{"formula": "reaction Ir(EtCp)* → Ir* + (EtCp)* on Ir(211)", "xc": "harmonic transition-state theory on optB88-vdW//rev-vdW-DF2", "remark": "the same calculation in rev-vdW-DF2 missed its lab check on barriers; an adsorbate's ring lies on the surface, and has nearly left its metal; the saddle has no imaginary mode on a rigid slab; the barrier may be too low, as DFT didn't follow the whole path; a much lower path may exist", "log₁₀ of the forward rate constant kf (s⁻¹) at 200 °C": -1.0, "log₁₀ of the forward rate constant kf (s⁻¹) at 300 °C": 1.6, "log₁₀ of the forward rate constant kf (s⁻¹) at 400 °C": 3.4}
{"formula": "solid C12H37B2N5Si2 (SMILES CN(C)B(N[Si](C)(C)C)N(B(N(C)C)N(C)C)[Si](C)(C)C)", "case": "molecular solid, space group: P21/c, formula units per primitive cell: 4", "xc": "PBE0-D4//rev-vdW-DF2", "remark": "the same calculation in rev-vdW-DF2 missed its lab check on differences between like compounds; melting and decomposition are ignored", "common logarithm of the equilibrium vapor pressure in Pa at 25 °C": 1.2, "common logarithm of the equilibrium vapor pressure in Pa at 75 °C": 3.5, "common logarithm of the equilibrium vapor pressure in Pa at 125 °C": 5.3, "common logarithm of the equilibrium vapor pressure in Pa at 175 °C": 6.6, "T_sub at a vapor pressure of 1 Torr [K]": 316}
{"formula": "F-precovered Ru(0001) (11.8 F per nm²) with adsorbed NH2", "case": "lateral cell area: 1.02 nm²", "xc": "RPBE//rev-vdW-DF2", "remark": "the same calculation in rev-vdW-DF2 missed its lab check on clean surfaces", "formation energy (reference species: NH3(g), H2(g)) [eV]": 0.42, "change in adsorption energy relative to the clean surface (positive = weaker binding) [eV]": 0.60}
{"formula": "amorphous oxide of Ga and Zn in the atomic ratio 5:1", "case": "O atom (bonded to 3 Ga; 2.78 Å from the defect) at an O vacancy (charge 0; the missing O was bonded to 3 Ga; nearest metals Ga at 1.5 Å, Ga at 1.8 Å, Ga at 2.4 Å, Zn at 3.2 Å and Ga at 3.5 Å)", "xc": "HSE06 on r2SCAN geometries", "remark": "such values missed their lab check; a learned potential made the glass", "¹⁷O C_Q [MHz]": 6.18}